Simulation summary

[r2SCAN meta-GGA] NbAu4 [I4/mmm], (101) surface, 5.7 Å film: mean nearest-neighbour (NN) spacing = 2.774 Å, separation of the film's two opposite outermost atomic planes = 6.273 Å, shortest interatomic contact = 2.647 Å
[GGA-PBEsol] FeAs4 [C2/m, No. 12], (001) surface, 13.9 Å film: mean nearest-neighbour (NN) spacing = 2.313 Å, separation of the film's two opposite outermost atomic planes = 12.36 Å, shortest interatomic contact = 2.277 Å
[r2SCAN meta-GGA] Co2Sn3 [P6_3/mmc, No. 194], (0001) surface, 18.9 Å film: mean nearest-neighbour (NN) spacing = 2.538 Å, separation of the film's two opposite outermost atomic planes = 16.98 Å, shortest interatomic contact = 2.431 Å
[GGA-PBEsol] RhCo3Ni2 [P3m1], (11-20) surface, 3.8 Å film: mean nearest-neighbour (NN) spacing = 2.329 Å, separation of the film's two opposite outermost atomic planes = 2.573 Å, shortest interatomic contact = 2.245 Å